When trigonal Zr6CuTe2 (space group P31m) is calculated with hybrid DFT (HSE06), the density of states within about 0.4 eV of the Fermi energy is 0.461 states/eV per atom.
When a neutral Sr-on-Ba antisite (next to 3 Ba, 12 Mg and 1 Sr) in Ba3SrMg8 (space group P3m1) (36-atom cell) is calculated with HISS, the density of states within about 0.4 eV of the Fermi energy is 0.650 states/eV per atom.
We ran DFT (PBEsol) on a neutral vacancy on the Ti sublattice (V_Ti) (14-fold site) in tetragonal Ti3Fe4Ga (space group P4/mmm) (32-atom cell) (remark: doubtful) and found that its density of states within about 0.4 eV of the Fermi energy is 0.829 states/eV per atom.
We ran hybrid DFT (HSE06) on Sr2Au4SnGe3 (space group P-4m2) and found that its density of states within about 0.4 eV of the Fermi energy is 0.331 states/eV per atom.
When a neutral vacancy on the Pd sublattice (V_Pd) (site 5 of 6) in tetragonal Pd15AuIn4 (space group P4/mmm) (40-atom cell) is calculated with DFT (PBEsol), the density of states within about 0.4 eV of the Fermi energy is 0.798 states/eV per atom.
We ran DFT (PBEsol) on tetragonal Ca2CoNaN (space group P4/mmm) and found that its density of states within about 0.4 eV of the Fermi energy is 0.517 states/eV per atom.
When As substituting for Si in Co3Al3Si (space group R-3m) (1 in 4) is calculated with HSEsol, the density of states within about 0.4 eV of the Fermi energy is 0.251 states/eV per atom, the spin polarization near the Fermi level is 20.07 % and the max. atomic spin moment ms is 0.781 μB.
We ran DFT (LDA) on trigonal Sc3C2 (space group P-3m1) and found that its density of states within about 0.4 eV of the Fermi energy is 0.463 states/eV per atom.
We ran DFT (r2SCAN) on B incorporated on the N sublattice (B_N) (site 4 of 4) in trigonal Ta7NbN4 (space group P3m1) (1 in 16) and found that its density of states within about 0.4 eV of the Fermi energy is 0.413 states/eV per atom.
When a neutral Sn vacancy (site 1 of 2) in Sn4BiTe5 (space group R-3m) (30-atom cell) is calculated with vdW-DF-cx, the density of states within about 0.4 eV of the Fermi energy is 0.293 states/eV per atom.
We ran rVV10 on Sb substituting for Sn (site 2 of 4) in TaSn4S6Se4 (space group P3m1) (1 in 12) and found that its density of states within about 0.4 eV of the Fermi energy is 0.264 states/eV per atom.
When Ag incorporated on the vanadium sublattice (Ag_V) in 1T-VSe2 (1 in 9) is calculated with r2SCAN+D3(BJ), the density of states within about 0.4 eV of the Fermi energy is 0.497 states/eV per atom, the spin polarization near the Fermi level is 49.91 %, the net spin magnetisation per cell is 8.337 μB and the max. atomic spin moment ms is 1.417 μB.
We ran hybrid DFT (HSE06) on O substituting for N (site 2 of 4) in TaNb7N4 (space group P3m1) (1 in 16) and found that its density of states within about 0.4 eV of the Fermi energy is 0.344 states/eV per atom.
When Pb incorporated on the Co sublattice (Pb_Co) in hexagonal Co3Si (space group P63/mmc) (1 in 18) is calculated with vdW-DF-cx, the density of states within about 0.4 eV of the Fermi energy is 1.339 states/eV per atom.
When Zn incorporated on the Al sublattice (Zn_Al) in Heusler VNi2Al (1 in 8) is calculated with hybrid DFT (HSE06), the density of states within about 0.4 eV of the Fermi energy is 0.546 states/eV per atom.
We ran r2SCAN+SOC on a neutral native Au interstitial (Au_i) in orthorhombic Sc5Rh2Au (space group Fmmm) (32-atom cell) and found that its density of states within about 0.4 eV of the Fermi energy is 0.800 states/eV per atom.